First-principles data

crystal; case; functional; remark; result
gaseous LaCl2(NHMe); name: dichloro(methylamido)lanthanum; ωB97M-V without VV10//ωB97X-D3(BJ); -; μ 3.43 D
tetragonal P4mm BaTiO3(001) slab between two Ni-terminated NiAl(001) contacts held at the same potential; 17 cation layers, BaO-terminated, CsCl-type NiAl strained to match the film, abrupt interfaces, single domain, layers numbered from the interface the polarization points away from; r²SCAN+rVV10; not checked against measurements; "DOS at the Fermi level in cation layer 7 1.9e-06 per eV per cation; DOS at the Fermi level in cation layer 8 2.1e-05 per eV per cation; DOS at the Fermi level in cation layer 9 1.8e-07 per eV per cation; DOS at the Fermi level in cation layer 10 1e-05 per eV per cation; DOS at the Fermi level in cation layer 11 1.8e-07 per eV per cation; DOS at the Fermi level in cation layer 12 8e-05 per eV per cation"
electron-attachment-induced fragmentation of vapor-phase TaH2F3 into TaHF3⁻ and neutral H; -; PBE0-D3(BJ)//ωB97X-D3(BJ); not checked against measurements; thermochemical threshold at 0 K 1.67 eV
gas-phase reaction SiCl3(O2CH) → SiCl3 + O2CH; -; ωB97M-V//PBE0-D3(BJ); not checked against measurements; "bond dissociation enthalpy at 298 K 495.6 kJ mol⁻¹; ΔG_rxn at 298 K and 1 bar 442 kJ mol⁻¹; ΔG_rxn at 500 K and 1 bar 405 kJ mol⁻¹; ΔG_rxn at 700 K and 1 bar 368 kJ mol⁻¹"
N on O's site in amorphous In-Ga-Zn oxide (In:Ga:Zn = 2:1:2); at an O site originally bonded to Zn at 1.93 Å, Zn at 1.93 Å, In at 2.16 Å, In at 2.22 Å; DD-PBE0; "a learned potential made the glass; not checked against measurements, and a related check on crystals missed; a single hole may be bound too weakly; one site in one model"; "(+1/0) charge transition level below the CBM 1.26 eV; (0/-1) charge transition level below the CBM 1.38 eV; (+1/0) charge transition level above the VBM 1.89 eV; (0/-1) charge transition level above the VBM 1.77 eV"
NH2NH adsorbed on ethylbenzene-precovered Ru(0001) (1.3 PhEt/nm²); 1.59 nm² cell, PhEt: ethylbenzene; optB88-vdW//rev-vdW-DF2; the same calculation in rev-vdW-DF2 missed its lab check on clean surfaces; formation energy referenced to gas-phase NH3 and H2 0.39 eV
the gas-phase protolysis ScCl3 + (CH3)2NNH2 → Sc(CH3N(CH3)NH)Cl2 + HCl; -; collision-limit rate theory on r²SCAN-D4//ωB97X-D3(BJ); "the same calculation in ωB97M-V missed its lab check on rates; no saddle was found, and the real rate may be far lower; the pair may be trapped as a complex"; "upper limit to log₁₀ k at 100 °C (high-pressure limit, k in cm³ molecule⁻¹ s⁻¹) -12.6; upper limit to log₁₀ k at 200 °C (high-pressure limit, k in cm³ molecule⁻¹ s⁻¹) -12.2; upper limit to log₁₀ k at 300 °C (high-pressure limit, k in cm³ molecule⁻¹ s⁻¹) -11.8; upper limit to log₁₀ k at 400 °C (high-pressure limit, k in cm³ molecule⁻¹ s⁻¹) -11.6"
a-In–Ga–Zn–O with cation ratio In:Ga:Zn = 3:1:1; "O atom (bonded to 3 In and 1 Zn; 3.40 Å from the defect) at an O vacancy holding one H (charge -1; as H on metal; the missing O was bonded to 2 In and 2 Zn; nearest metals Ga at 1.6 Å, In at 1.6 Å, Zn at 2.1 Å, Ga at 3.2 Å and Zn at 3.4 Å)"; HSE06 on r²SCAN geometries; "such values missed their lab check; a learned potential made the glass; it may ionize in a larger cell; metals trap two of the electrons, and in HSE06 such forms are almost never as stable as charge +1"; nuclear quadrupole coupling constant C_Q of ¹⁷O -1.89 MHz